First-principles data

According to r²SCAN+rVV10 shifted to the HSE06 gap, monoclinic SnCd2Br6 (No. 12) has a direct-transition absorption onset at α = 1 × 10⁴ cm⁻¹ of 3.55 eV, a calculated E_onset − E_g of 0.52 eV, a direct-transition absorption onset at α = 10 × 10⁴ cm⁻¹ of 4.03 eV, an optical absorption coefficient for vertical transitions at a wavelength of 589 nm of 0.00 per μm and an ideal solar cell efficiency η (thickness L = 0.5 μm, direct absorption) of 0.9 %.
At the r²SCAN shifted to the HSE06 gap level, RbSbBrF3 (P-1) shows a direct-transition absorption onset at α = 1 × 10⁴ cm⁻¹ of 4.94 eV, a calculated E_onset − E_g of 0.17 eV, a direct-transition absorption onset at α = 10 × 10⁴ cm⁻¹ of 5.06 eV, an optical absorption coefficient for vertical transitions at a wavelength of 589 nm of 0.00 per μm and an ideal solar cell efficiency η (thickness L = 0.5 μm, direct absorption) of 0.0 %.
According to r²SCAN+rVV10 shifted to the HSE06 gap, KSrScCl6 (P-31c) has a direct-transition absorption onset at α = 1 × 10⁴ cm⁻¹ of 5.80 eV, a calculated E_onset − E_g of 0.04 eV, a direct-transition absorption onset at α = 10 × 10⁴ cm⁻¹ of 5.82 eV, an optical absorption coefficient for vertical transitions at a wavelength of 589 nm of 0.00 per μm and an ideal solar cell efficiency η (thickness L = 0.5 μm, direct absorption) of 0.0 %.
At the r²SCAN shifted to the HSE06 gap level, tetragonal SrCu4TiO17P4 (No. 90) shows a direct-transition absorption onset at α = 1 × 10⁴ cm⁻¹ of 4.28 eV, a calculated E_onset − E_g of 0.04 eV, a direct-transition absorption onset at α = 10 × 10⁴ cm⁻¹ of 4.39 eV, an optical absorption coefficient for vertical transitions at a wavelength of 589 nm of 0.00 per μm and an ideal solar cell efficiency η (thickness L = 0.5 μm, direct absorption) of 0.0 %.
At the r²SCAN+rVV10 shifted to the HSE06 gap level, orthorhombic C10H14O (No. 36) shows a direct-transition absorption onset at α = 1 × 10⁴ cm⁻¹ of 6.78 eV, a calculated E_onset − E_g of 1.60 eV, a direct-transition absorption onset at α = 10 × 10⁴ cm⁻¹ of 6.88 eV, an optical absorption coefficient for vertical transitions at a wavelength of 589 nm of 0.00 per μm and an ideal solar cell efficiency η (thickness L = 0.5 μm, direct absorption) of 0.0 %.
According to r²SCAN+rVV10 shifted to the HSE06 gap, monoclinic ordered Cs0.5K1.5InCl3 (No. 12) has a direct-transition absorption onset at α = 1 × 10⁴ cm⁻¹ of 4.33 eV, a calculated E_onset − E_g of 0.09 eV, a direct-transition absorption onset at α = 10 × 10⁴ cm⁻¹ of 4.42 eV, an optical absorption coefficient for vertical transitions at a wavelength of 589 nm of 0.00 per μm and an ideal solar cell efficiency η (thickness L = 0.5 μm, direct absorption) of 0.0 %.
At the r²SCAN shifted to the HSE06 gap level, orthorhombic ScLaO3 (No. 62) shows a direct-transition absorption onset at α = 1 × 10⁴ cm⁻¹ of 6.03 eV, a calculated E_onset − E_g of 0.18 eV, a direct-transition absorption onset at α = 10 × 10⁴ cm⁻¹ of 6.31 eV, an optical absorption coefficient for vertical transitions at a wavelength of 589 nm of 0.00 per μm and an ideal solar cell efficiency η (thickness L = 0.5 μm, direct absorption) of 0.0 %.
According to r²SCAN+U shifted to the HSE06 gap, triclinic SnNiF4 (No. 2) has a direct-transition absorption onset at α = 1 × 10⁴ cm⁻¹ of 4.48 eV, a calculated E_onset − E_g of 0.19 eV, a direct-transition absorption onset at α = 10 × 10⁴ cm⁻¹ of 4.78 eV, an optical absorption coefficient for vertical transitions at a wavelength of 589 nm of 0.00 per μm and an ideal solar cell efficiency η (thickness L = 0.5 μm, direct absorption) of 0.0 %.